First-principles data

## CH₃CO(a) → CH₃C(a) + O(a) on the Rh(100) facet
rev-vdW-DF2 results
stretched C-O bond length in the TS geometry (bond breaking): 2.03 Å
magnitude of the TS imaginary frequency with the slab atoms held fixed: 402 1/cm
net Bader charge of the adsorbate at the transition state: -0.68 e
ΔE_ZPE‡ for the forward reaction: -0.05 eV

## V_O with 2 N substituting for 2 adjacent O, near the amorphous Al₂O₃/amorphous InGaZnO₄ interface, in the amorphous InGaZnO₄, 6.4 Å away from interface 1
r2SCAN meta-GGA results
remark: one site in one model; shallow levels aren't counted; a nearby site is lower; a lower state of another sort isn't counted; includes a wider rearrangement of the stack; a more oxidized form may be more stable
stable defect charge at EF − EV = 0, with EV that of a-InGaZnO₄: 6 e

## rutile (O₂Ti), cobalt-on-titanium substitution, spin state with total moment 1 μB for defect charge 0 and 2 μB for defect charge -1, metastable form of the defect at charge -1
HISS + one-dimensional multiphonon theory with HSE06 coupling results
remark: the same atoms are lower as another defect; a lower electronic state was found; depends on the cell's size; from an extrapolated curve; such values missed their lab check badly, and real capture can be far faster
direct multiphonon electron capture cross-section at 300 K, charge state 0: 3.8e-24 cm²

## single Au adatom on monolayer h-BN under 3% of biaxial tension
transition-state theory on r2SCAN+rVV10 results
remark: this method missed its lab check on barriers; the prefactor is assumed, and may be tenfold off
rate constant k_hop(25 °C) per path, easiest direction: 1.4e+11 s⁻¹
rate constant k_hop(100 °C) per path, easiest direction: 3.8e+11 s⁻¹